Computed values

| formula | system | functional | remark | result |
|---|---|---|---|---|
| AlI₃ on Al-terminated γ-TiAl(110) with 8.8 Cl nm⁻² preadsorbed | 1.37 nm² of surface per periodic cell | rev-vdW-DF2 | the surface itself rearranges; the layer rearranges into a higher form than its reference, and a lower one may exist; the layer has a lower arrangement that the search missed; the search may have missed a lower arrangement of the layer; may include a further rebuilding of the surface; the layer is metastable | q_ads (Bader) 0.11 e; work-function difference between the surface with and without the adsorbate -0.07 eV; highest harmonic wavenumber of the adsorbate 398 1/cm |
| SiHI₂ adsorbed on the Si-precovered (13.7 nm⁻²), Co/Si-terminated (100) surface of CoSi | 1.17 nm² of surface per periodic cell | rev-vdW-DF2 | - | q_ads (Bader) -0.18 e; work-function difference between the surface with and without the adsorbate 0.20 eV; highest harmonic wavenumber of the adsorbate 2134 1/cm |
| Pt(CH3)3Cp adsorbed on Si-terminated PtSi(011) (axes b < a < c) precovered with 3.8 CH3 per nm² | 1.58 nm² cell | rev-vdW-DF2 | - | q_ads (Bader) -0.65 e; work-function difference between the surface with and without the adsorbate -0.23 eV; highest harmonic wavenumber of the adsorbate 3142 1/cm |
| atomic H adsorbed on Ir(211) precovered with 5.5 H per nm² | 1.09 nm² cell | rev-vdW-DF2 | - | q_ads (Bader) -0.08 e; work-function difference between the surface with and without the adsorbate -0.03 eV; highest harmonic wavenumber of the adsorbate 1432 1/cm |
| CC(O)CC(CF₂)O on η2-CuAl(001) with mixed Al/Cu termination (cell axes ordered b < c < a) | - | rev-vdW-DF2 | - | q_ads (Bader) -3.34 e; ΔΦ_ads at an area of 1.23 nm² per adsorbate 0.75 eV; highest harmonic wavenumber of the adsorbate 1535 1/cm |
| HCl/Si-terminated NbSi₂(10-12) with an F precoverage of 13.7 nm⁻² | 1.53 nm² of surface per periodic cell | rev-vdW-DF2 | the surface itself rearranges; may include a further rebuilding of the surface | q_ads (Bader) 0.02 e; work-function difference between the surface with and without the adsorbate 0.00 eV; highest harmonic wavenumber of the adsorbate 2804 1/cm |
| NiCl₂ adsorbed on the CH₃-precovered (5.2 nm⁻²), Ni/Si-terminated NiSi(111) surface | 1.16 nm² of surface per periodic cell | rev-vdW-DF2 | the layer rearranges into a higher form than its reference, and a lower one may exist; it may split as it lands | q_ads (Bader) -1.15 e; work-function difference between the surface with and without the adsorbate 0.30 eV; highest harmonic wavenumber of the adsorbate 298 1/cm |
| Ru(CO) adsorbed on Ru/Si-terminated CsCl-type RuSi(110) precovered with 8.2 SiCl per nm² | 0.97 nm² of surface per periodic cell | rev-vdW-DF2 | the layer rearranges into a higher form than its reference, and a lower one may exist; the layer has a lower arrangement that the search missed; the search may have missed a lower arrangement of the layer; the layer is metastable | q_ads (Bader) -0.71 e; work-function difference between the surface with and without the adsorbate 0.41 eV; highest harmonic wavenumber of the adsorbate 2022 1/cm |
| atomic O adsorbed on Si-terminated Mo3Si(110) precovered with 11.8 O per nm² | 1.35 nm² cell | rev-vdW-DF2 | the surface itself rearranges; the layer has a lower arrangement that the search missed | q_ads (Bader) -1.35 e; work-function difference between the surface with and without the adsorbate 0.17 eV; highest harmonic wavenumber of the adsorbate 782 1/cm |
| pyridine adsorbed on bare WC(0001), ending in W | 1.14 intact molecules per nm² | r2SCAN+rVV10 | - | adsorbate net charge from Bader analysis -1.19 e; ΔΦ_ads -1.08 eV |
| SiI2N(C(CH3)(NCH(CH3)2))(CH(CH3)2) adsorbed on Co/Si-terminated CoSi2(110) | - | rev-vdW-DF2 | - | q_ads (Bader) -0.28 e; ΔΦ_ads at an area of 1.62 nm² per adsorbate -0.92 eV; highest harmonic wavenumber of the adsorbate 3123 1/cm |
| HCl adsorbed on Si-terminated tetragonal WSi2(112) precovered with 12.1 F per nm² | 1.24 nm² cell | rev-vdW-DF2 | the surface itself rearranges; the layer has a lower arrangement that the search missed; the search may have missed a lower arrangement of the layer; may include a further rebuilding of the surface | q_ads (Bader) 0.03 e; work-function difference between the surface with and without the adsorbate -0.09 eV; highest harmonic wavenumber of the adsorbate 2825 1/cm |